Calculated properties

crystal	case	theory	remark	change in adsorption energy from the clean surface (positive if weaker) [eV]
Mo(CH2CHCH2)Cp(CO)2 adsorbed on Mo(110) precovered with 4.6 NH per nm²	supercell area of 1.75 nm²	rev-vdW-DF2	this method missed its lab check on clean surfaces; it may split as it lands	0.40
O* on Ir(111) with 7.4 pre-adsorbed O* per nm²	supercell area of 1.61 nm²	optB88-vdW//rev-vdW-DF2	the same calculation in rev-vdW-DF2 missed its lab check on clean surfaces; the clean surface's cell may differ in width	0.73